Calculated properties

## amorphous HfO₂ with 6.7×10¹⁴ OH/cm², HfCl4 adsorbed on a full inhibitor layer of butylamine (bound by BuNH2 + OH* → C4H10N* + H2O; 4.2 per nm²), 1.19 nm² periodic slab, gas held at 10 Pa
transition-state theory on ωB97M-V//r²SCAN+rVV10 results
remark: not checked against measurements; it binds more strongly between the inhibitors; one patch of a glass that a learned potential made; rates may be too high at low temperature; with estimated vibrations
log10 of the equilibrium fractional coverage by the intact molecule, ignoring reactions (250 °C): -4.7

## bare W(110), reaction Ta(NtBu)(NMe2)3 → C10H26N4Ta* + H* (by C-H scission; Ta(NtBu)(NMe2)3 = (tert-butylimido)tris(dimethylamido)tantalum) at a full inhibitor layer of aniline (bound by aniline → C6H6N* + ½ H2; 2.7 per nm²), 1.48 nm² cell, gas at 10 Pa
transition-state theory on rev-vdW-DF2//r²SCAN+rVV10 results
remark: not checked against measurements; a product has no bond to the surface, and might desorb; an unconfirmed saddle; the inhibitors move aside, over an unknown barrier; with estimated vibrations
log10 of the reverse rate constant in s⁻¹ (250 °C): 8.7

## Cl-covered α-cristobalite SiO₂(101) (Cl coverage 4.9 nm⁻²), reaction MoCl5 → MoCl4* + Cl* (opening one of the surface's Si-O bonds), 1.63 nm² of surface per supercell
r²SCAN+rVV10 results
remark: this method missed its lab check on barriers; a lower path may exist
activation barrier (from the adsorbed state): 3.21 eV
transition-state energy (relative to the separated reactants): 2.81 eV

## TiN(111) with a full layer of O in the places of the next N, and H on one O in three, carrying the product of O-H* + MoOCl₄ → O-MoOCl₃* + HCl, reaction MoOCl3* + H2 → MoHCl3(OH)*, 0.93 nm² of surface per supercell
optB88-vdW//r²SCAN+rVV10 results
remark: not checked against measurements; other bonds change too; the precursor's own reaction is doubtful
activation barrier (from the adsorbed state): 1.57 eV
transition-state energy (relative to the separated reactants): 1.46 eV
reaction energy (from the separated reactants to the adsorbed products, with the surface annealed): 0.27 eV

## pristine Cu(111), reaction Ru(chd)(CO)3 → Ru(chd)(CO)2* + CO* (Ru(chd)(CO)3 = tricarbonyl(1,3-cyclohexadiene)ruthenium) at a full inhibitor layer of acetylacetone (enol) (bound by Hacac → C5H7O2* + ½ H2; 2.7 per nm²), 1.48 nm² periodic slab, gas held at 10 Pa
transition-state theory on r²SCAN+rVV10 results
remark: not checked against measurements; an unconfirmed saddle; the inhibitors move aside, over an unknown barrier; with estimated vibrations
Arrhenius activation energy of the reaction from the adsorbed state (250 °C): 0.55 eV
log10 of the prefactor of the reaction from the adsorbed state in s⁻¹ (250 °C): 12.5
log10 of the rate constant of the reaction from the adsorbed state in s⁻¹ (250 °C): 7.2
log10 of the reverse rate constant in s⁻¹ (250 °C): -2.0
log10 of the reaction probability per collision (250 °C): -8.6

## bare Ru(0001), reaction Rh(acac)3 → C15H20O6Rh* + H* (by C-H scission; Rh(acac)3 = tris(acetylacetonato)rhodium) at a full inhibitor layer of aniline (bound by aniline → C6H6N* + ½ H2; 1.9 per nm²), less one molecule per cell,, 1.57 nm² cell
rev-vdW-DF2//r²SCAN+rVV10 results
remark: not checked against measurements
transition-state energy (relative to the separated reactants): -0.99 eV
activation barrier (from the adsorbed state): 0.27 eV
shift of the transition-state energy by the inhibitor (inhibited less uninhibited surface, each at its best site): 1.66 eV
reaction energy (from the separated reactants to the adsorbed products): -1.51 eV